bare Ru(0001), HfCl4 adsorbed on a full inhibitor layer of 1,2-ethanedithiol (bound by ethanedithiol → C2H5S2* + ½ H2; 3.2 per nm²), less one molecule per cell,, 1.57 nm² cell by r²SCAN+rVV10 → shortest distance from the molecule's Cl to the surface's Ru 2.53 Å, shortest distance from the molecule's Hf to the surface's Ru 2.62 Å, Δz of the precursor's Hf from the undisturbed layer's top heavy atom, positive above it -1.0 Å, q_Bader of the adsorbed molecule -0.51 e